## amorphous In-Zn-O with In:Zn = 5:1, hydroxyl's O at interstitial H (charge +1)
r²SCAN with a full core hole results
remark: such values missed their lab check; a learned potential made the glass; some sites include a lasting rearrangement of the glass
arithmetic mean of the oxygen K-edge onsets of 28 sites (defined at 0.25 Mb, 1 eV spectral broadening, energy axis calibrated with the measured ZnO peak): 533.17 eV
minimum O K-edge absorption onset over 28 sites (cross-section threshold 0.25 Mb, 1 eV broadening, calibrated to the measured ZnO peak): 532.69 eV
highest site-resolved O K-edge NEXAFS onset (28 sites, threshold of 0.25 Mb, spectra broadened by 1 eV and calibrated to the experimental peak of ZnO): 533.73 eV
1σ width of the distribution of O K-edge absorption onset energies over 28 sites: 0.26 eV
mean O K-edge absorption threshold energy over the 6 sites coordinated to 2 In and 1 Zn (defined at 0.25 Mb, 1 eV broadening, energy axis calibrated on the measured ZnO peak): 533.28 eV
mean O K-edge absorption onset over the 17 sites bonded to 3 In (cross-section threshold 0.25 Mb, 1 eV broadening, calibrated to the measured ZnO peak): 533.15 eV

## amorphous indium gallium zinc oxide with an atomic ratio of In:Ga:Zn = 2:1:3, O atom (of those within 4 Å) whose 1s level changes most at an O vacancy (charge 0)
LAK with a full core hole on r²SCAN geometries results
remark: such values missed their lab check; a learned potential made the glass; some sites may ionize in a larger cell; some sites include a lasting rearrangement of the glass
arithmetic mean of the oxygen K-edge onsets of 27 sites (defined at 0.25 Mb, 1 eV spectral broadening, energy axis calibrated with the measured ZnO peak): 531.55 eV
minimum O K-edge absorption onset over 27 sites (cross-section threshold 0.25 Mb, 1 eV broadening, calibrated to the measured ZnO peak): 530.65 eV
highest site-resolved O K-edge NEXAFS onset (27 sites, threshold of 0.25 Mb, spectra broadened by 1 eV and calibrated to the experimental peak of ZnO): 532.25 eV
1σ width of the distribution of O K-edge absorption onset energies over 27 sites: 0.37 eV
mean O K-edge absorption threshold energy over the 3 sites coordinated to 2 In and 1 Ga (defined at 0.25 Mb, 1 eV broadening, energy axis calibrated on the measured ZnO peak): 531.72 eV
mean O K-edge absorption threshold energy over the 4 sites coordinated to 2 In and 2 Zn (defined at 0.25 Mb, 1 eV broadening, energy axis calibrated on the measured ZnO peak): 531.20 eV

## amorphous Ga-Zn-O with Ga:Zn = 2:1, O atom (neighbours Ga at 1.89 Å (which has 4 O), Ga at 1.90 Å (4 O), Ga at 2.00 Å (5 O)), sample 7, generated by quenching, no defect introduced, smeared by 1 eV, energy axis anchored to the peak position measured for ZnO
r²SCAN with half a core hole results
remark: such values missed their lab check; a learned potential made the glass
E_onset (O K-edge, σ = 0.25 Mb): 532.81 eV
centroid energy of the O K-edge absorption spectrum between 528 and 548 eV: 538.99 eV
O K-edge NEXAFS peak position (1st of 3): 534.3 eV
O K-edge absorption peak energy (2nd of 3 peaks): 537.5 eV
O K-edge absorption peak energy (3rd of 3 peaks): 540.2 eV

## amorphous In-Zn oxide (In:Zn = 1:5), O atom (neighbours Zn at 1.91 Å (which has 4 O), Zn at 1.92 Å (4 O), Zn at 2.10 Å (5 O), In at 2.18 Å (6 O)), defect-free, quenched sample 4, 1 eV broadening, energy scale calibrated to ZnO's measured peak
LAK with a full core hole on r²SCAN geometries results
remark: such values missed their lab check; a learned potential made the glass
E_onset (O K-edge, σ = 0.25 Mb): 531.99 eV
centroid energy of the O K-edge absorption spectrum between 528 and 548 eV: 538.51 eV
O K-edge NEXAFS peak position (1st of 3): 534.5 eV
O K-edge absorption peak energy (2nd of 3 peaks): 539.8 eV
O K-edge absorption peak energy (3rd of 3 peaks): 542.4 eV

## amorphous indium gallium zinc oxide with an atomic ratio of In:Ga:Zn = 1:3:2, O atom (of a hydroxyl; neighbours Ga at 1.91 Å (which has 4 O), Ga at 1.94 Å (5 O); H at 0.997 Å; 1.0 Å from the defect) at interstitial H (charge +1; as a hydroxyl; nearest metals Ga at 2.4 Å, Ga at 2.5 Å, Ga at 2.5 Å, Zn at 2.6 Å and In at 3.1 Å), broadening of 1 eV, energy axis shifted so the ZnO peak matches experiment
r²SCAN with a full core hole results
remark: such values missed their lab check; a learned potential made the glass
E_onset (O K-edge, σ = 0.25 Mb): 534.27 eV
centroid energy of the O K-edge absorption spectrum between 528 and 548 eV: 539.82 eV
O K-edge NEXAFS peak position (1st of 2): 536.2 eV
O K-edge absorption peak energy (2nd of 2 peaks): 539.3 eV

## amorphous indium gallium zinc oxide with an atomic ratio of In:Ga:Zn = 1:3:6, O atom (neighbours Zn at 1.89 Å (which has 4 O), Zn at 1.89 Å (4 O), In at 2.02 Å (5 O)), sample 7, generated by quenching, no defect introduced, smeared by 1 eV, energy axis anchored to the peak position measured for ZnO
r²SCAN with half a core hole results
remark: such values missed their lab check; a learned potential made the glass
E_onset (O K-edge, σ = 0.25 Mb): 531.53 eV
centroid energy of the O K-edge absorption spectrum between 528 and 548 eV: 538.79 eV
O K-edge NEXAFS peak position (1st of 2): 537.0 eV
O K-edge absorption peak energy (2nd of 2 peaks): 540.1 eV

## amorphous In-Ga-O with In:Ga = 2:1, O atom (neighbours Ga at 2.04 Å (which has 5 O), In at 2.25 Å (6 O), In at 2.28 Å (6 O), In at 2.32 Å (6 O)), sample 6, generated by quenching, no defect introduced, smeared by 1 eV, energy axis anchored to the peak position measured for ZnO
r²SCAN with half a core hole results
remark: such values missed their lab check; a learned potential made the glass
E_onset (O K-edge, σ = 0.25 Mb): 531.34 eV
centroid energy of the O K-edge absorption spectrum between 528 and 548 eV: 538.17 eV
O K-edge NEXAFS peak position (1st of 2): 533.7 eV
O K-edge absorption peak energy (2nd of 2 peaks): 538.2 eV

## Ga₂O₃ in the amorphous state, O atom (neighbours Ga at 1.83 Å (which has 4 O), Ga at 1.85 Å (4 O), Ga at 1.86 Å (5 O); 2.79 Å from the defect) at an O vacancy (charge +2; the missing O was bonded to 2 Ga; nearest metals Ga at 2.5 Å, Ga at 2.9 Å, Ga at 3.2 Å, Ga at 3.4 Å and Ga at 3.6 Å), broadening of 1 eV, energy axis shifted so the ZnO peak matches experiment
r²SCAN with half a core hole results
remark: such values missed their lab check; a learned potential made the glass; includes a lasting rearrangement of the glass
E_onset (O K-edge, σ = 0.25 Mb): 533.62 eV
centroid energy of the O K-edge absorption spectrum between 528 and 548 eV: 539.53 eV
O K-edge NEXAFS peak position (1st of 3): 535.7 eV
O K-edge absorption peak energy (2nd of 3 peaks): 537.5 eV
O K-edge absorption peak energy (3rd of 3 peaks): 541.3 eV

## amorphous In-Ga-O with In:Ga = 1:5, O atom (neighbours Ga at 1.82 Å (which has 4 O), Ga at 1.89 Å (5 O), In at 2.14 Å (6 O)), sample 6, generated by quenching, no defect introduced, smeared by 1 eV, energy axis anchored to the peak position measured for ZnO
r²SCAN with a full core hole results
remark: such values missed their lab check; a learned potential made the glass
E_onset (O K-edge, σ = 0.25 Mb): 532.39 eV
centroid energy of the O K-edge absorption spectrum between 528 and 548 eV: 538.83 eV
O K-edge NEXAFS peak position (1st of 4): 534.1 eV
O K-edge absorption peak energy (2nd of 4 peaks): 536.3 eV
O K-edge absorption peak energy (3rd of 4 peaks): 538.8 eV
oxygen K-edge absorption peak energy (4th of 4 peaks): 541.5 eV

## amorphous indium gallium zinc oxide with an atomic ratio of In:Ga:Zn = 1:4:1, mean spectrum of 8 random O atoms, sample 1, generated by quenching, no defect introduced, smeared by 1 eV, energy axis anchored to the peak position measured for ZnO
r²SCAN with half a core hole results
remark: such values missed their lab check; a learned potential made the glass
E_onset (O K-edge, σ = 0.25 Mb): 532.69 eV
centroid energy of the O K-edge absorption spectrum between 528 and 548 eV: 539.05 eV
O K-edge NEXAFS peak position (1st of 2): 536.1 eV
O K-edge absorption peak energy (2nd of 2 peaks): 537.6 eV

## amorphous Ga-Zn-O with Ga:Zn = 1:1, O atom (neighbours Ga at 1.79 Å (which has 4 O), Zn at 1.96 Å (4 O), Zn at 1.99 Å (4 O)), sample 4, generated by quenching, no defect introduced, smeared by 1 eV, energy axis anchored to the peak position measured for ZnO
LAK with a full core hole on r²SCAN geometries results
remark: such values missed their lab check; a learned potential made the glass
E_onset (O K-edge, σ = 0.25 Mb): 531.89 eV
centroid energy of the O K-edge absorption spectrum between 528 and 548 eV: 538.49 eV
O K-edge NEXAFS peak position (1st of 4): 534.7 eV
O K-edge absorption peak energy (2nd of 4 peaks): 538.2 eV
O K-edge absorption peak energy (3rd of 4 peaks): 543.9 eV
oxygen K-edge absorption peak energy (4th of 4 peaks): 546.3 eV

## amorphous In-Ga-O with In:Ga = 1:2, random O atom, pristine structure
LAK with a full core hole on r²SCAN geometries results
remark: such values missed their lab check; a learned potential made the glass
arithmetic mean of the oxygen K-edge onsets of 64 sites (defined at 0.25 Mb, 1 eV spectral broadening, energy axis calibrated with the measured ZnO peak): 532.31 eV
minimum O K-edge absorption onset over 64 sites (cross-section threshold 0.25 Mb, 1 eV broadening, calibrated to the measured ZnO peak): 531.14 eV
highest site-resolved O K-edge NEXAFS onset (64 sites, threshold of 0.25 Mb, spectra broadened by 1 eV and calibrated to the experimental peak of ZnO): 533.37 eV
1σ width of the distribution of O K-edge absorption onset energies over 64 sites: 0.46 eV
mean O K-edge absorption onset over the 12 sites bonded to 3 Ga (cross-section threshold 0.25 Mb, 1 eV broadening, calibrated to the measured ZnO peak): 532.90 eV
mean O K-edge absorption threshold energy over the 16 sites coordinated to 2 In and 1 Ga (defined at 0.25 Mb, 1 eV broadening, energy axis calibrated on the measured ZnO peak): 531.88 eV

## amorphous In-Ga-O with In:Ga = 1:1, O atom (neighbours Ga at 1.80 Å (which has 4 O), In at 2.05 Å (5 O), In at 2.21 Å (6 O)), sample 8, generated by quenching, no defect introduced, smeared by 1 eV, energy axis anchored to the peak position measured for ZnO
r²SCAN with a full core hole results
remark: such values missed their lab check; a learned potential made the glass
E_onset (O K-edge, σ = 0.25 Mb): 532.04 eV
centroid energy of the O K-edge absorption spectrum between 528 and 548 eV: 538.72 eV
O K-edge NEXAFS peak position (1st of 3): 533.9 eV
O K-edge absorption peak energy (2nd of 3 peaks): 537.8 eV
O K-edge absorption peak energy (3rd of 3 peaks): 540.0 eV

## amorphous indium gallium zinc oxide with an atomic ratio of In:Ga:Zn = 2:1:1, O atom (neighbours Ga at 1.85 Å (which has 4 O), Zn at 1.91 Å (4 O), In at 2.23 Å (5 O), In at 2.24 Å (6 O); 3.13 Å from the defect) at an O vacancy (charge +2; the missing O was bonded to 1 In and 2 Ga; nearest metals Ga at 1.7 Å, Ga at 2.2 Å, In at 2.3 Å, Zn at 3.1 Å and In at 3.3 Å), broadening of 1 eV, energy axis shifted so the ZnO peak matches experiment
LAK with a full core hole on r²SCAN geometries results
remark: such values missed their lab check; a learned potential made the glass; includes a lasting rearrangement of the glass
E_onset (O K-edge, σ = 0.25 Mb): 532.16 eV
centroid energy of the O K-edge absorption spectrum between 528 and 548 eV: 538.83 eV
O K-edge NEXAFS peak position (1st of 5): 533.6 eV
O K-edge absorption peak energy (2nd of 5 peaks): 536.1 eV
O K-edge absorption peak energy (3rd of 5 peaks): 538.1 eV
oxygen K-edge absorption peak energy (4th of 5 peaks): 542.2 eV

## In₂O₃ in the amorphous state, O atom (neighbours In at 2.16 Å (which has 6 O), In at 2.17 Å (6 O), In at 2.29 Å (6 O), In at 2.32 Å (6 O), In at 2.53 Å (6 O)), sample 5, generated by quenching, no defect introduced, smeared by 1 eV, energy axis anchored to the peak position measured for ZnO
LAK with a full core hole on r²SCAN geometries results
remark: such values missed their lab check; a learned potential made the glass
E_onset (O K-edge, σ = 0.25 Mb): 531.64 eV
centroid energy of the O K-edge absorption spectrum between 528 and 548 eV: 538.28 eV
O K-edge NEXAFS peak position (1st of 2): 533.7 eV
O K-edge absorption peak energy (2nd of 2 peaks): 539.0 eV

## amorphous indium gallium zinc oxide with an atomic ratio of In:Ga:Zn = 10:1:1, O atom (neighbours In at 2.08 Å (which has 5 O), In at 2.22 Å (5 O), In at 2.25 Å (5 O), In at 2.36 Å (6 O)), sample 5, generated by quenching, no defect introduced, smeared by 1 eV, energy axis anchored to the peak position measured for ZnO
r²SCAN with a full core hole results
remark: such values missed their lab check; a learned potential made the glass
E_onset (O K-edge, σ = 0.25 Mb): 531.36 eV
centroid energy of the O K-edge absorption spectrum between 528 and 548 eV: 538.07 eV
O K-edge NEXAFS peak position (1st of 3): 533.3 eV
O K-edge absorption peak energy (2nd of 3 peaks): 536.9 eV
O K-edge absorption peak energy (3rd of 3 peaks): 540.2 eV